DFT results

gaseous SiH2Et, name: ethyldihydridosilicon by CCSD(T)//ωB97X-D3(BJ) (remark: not checked against measurements) → vertical IE 8.05 eV, adiabatic ionization energy 7.09 eV, vertical electron affinity (VEA) 0.69 eV, vertical detachment energy of the anion 1.70 eV
SiHCl3 adsorbed on the clean NiAl(110) surface, molecularly adsorbed at 1.08 per nm² by r2SCAN+rVV10 (remark: this method missed its lab check; at best metastable, as a reacted form is lower in r2SCAN+rVV10) → adsorbate binding energy Eb (more negative = stronger binding) -0.35 eV
a-InGaO (In:Ga = 3:1), metal with a share of the trapped electrons at an O vacancy (charge 0) by LAK on r2SCAN geometries (remark: such values missed their lab check, which had only other elements; a learned potential made the glass; some sites may ionize in a larger cell; some sites aren't minima in HSE06; some sites include a lasting rearrangement of the glass) → mean absolute nuclear quadrupole coupling constant C_Q of indium-115 across 16 sites where that atom is indium 239 MHz, magnitude of the ¹¹⁵In NQCC C_Q, lowest of 16 In-occupied sites 117 MHz, ¹¹⁵In C_Q magnitude (max. of 16 In sites) 402 MHz, 1σ spread in the magnitude of C_Q(¹¹⁵In) across 16 In sites 77 MHz, mean magnitude of the ¹¹⁵In quadrupolar coupling constant C_Q over the 3 sites coordinated by 3 O 340 MHz, mean magnitude of the ¹¹⁵In quadrupolar coupling constant C_Q over the 8 sites coordinated by 4 O 228 MHz
InGaZnO4 (P2/m, no. 10), Rh-on-Ga substitution (Rh_Ga), Ga and Zn ordered in rows, charge +1, spin 1/2, about Cs symmetry, nucleus: O with 1 Rh at 1.86 Å and 2 Zn at 2.06 Å, 1.86 Å from the atom with the most spin by hybrid DFT (HSE06) → p-orbital spin population in the atom's PAW sphere 0.086 electrons